Calculated properties

Sn₂TaZrS₈ (C2/m) | r2SCAN+D3(BJ)-ATM+SOC | electronic density of states near the Fermi level (within about 0.4 eV) 0.250 states/eV per atom
AlSrSi (I4₁md), using the SrGaSi cell parameters | OFR2 | electronic density of states near the Fermi level (within about 0.2 eV) 0.418 states/eV per atom
PbCdSTe (Pmm2) | r2SCAN (remark: without LO-TO splitting) | top zone-centre optical mode 244 1/cm
Fe₂YMg₂ (I4/mmm) | PBEsol | ΔEf 0.2 eV/atom
Cs3KAuCl3 (P4/mmm) | LDA | average volume per atom 37 Å³/atom
Bi₄Sr₄Rb₃K (I4mm) | SevenNet-0+D3(BJ) (machine-learned potential) (remark: doubtful: it relaxed to a cell whose proportions differ from the given one's by over 8%) | lowest optical-branch frequency at the BZ center (negative for an imaginary mode) 33.86 1/cm
Pt₂S₃Te (P3m1), biaxial ε∥ = +3%, (0001) plane | SCAN | electronic density of states near the Fermi level (within about 0.2 eV) 0.214 states/eV per atom
chalcopyrite AlAgS₂, +2.4% biaxial (001) strain at constant perpendicular cell length | PBEsol+D3(BJ) | strain energy 12.02 meV/atom | avg. in-plane stress (+ = tension) 3.682 GPa
ZrAg₂RbKTe₄ (P2) | r2SCAN | ΔEf -0.9 eV/atom
CoZrGe₂Si₂ (R3m) | PBEsol | lowest optical-branch frequency at the BZ center (negative for an imaginary mode) 129.3 1/cm | ρph(300 K) in the ab plane 24.56 μΩ-cm | ρc (phonon-limited, 300 K) 16.12 μΩ-cm | dimensionless electron–phonon coupling λel-ph 0.277 | electron mean free path λ (300 K) 9.675 nm
Nb₄Ta (I4/m) | PBEsol+DMFT | largest local d moment surviving at long times in the paramagnet 0.139 μ_B | maximum equal-time d-shell moment 1.741 μ_B | quasiparticle mass enhancement 1.095
GaIn₃N₃Sb (R3m) | MACE-MPA-0 (machine-learned potential) | C44 24.79 GPa | polycrystalline Poisson's ratio ν (Hill average) 0.348 | longitudinal sound velocity vl (polycrystalline) 4.145 km s⁻¹ | vt (polycrystal) 2.003 km s⁻¹ | Debye temperature (elastic) 252.5 K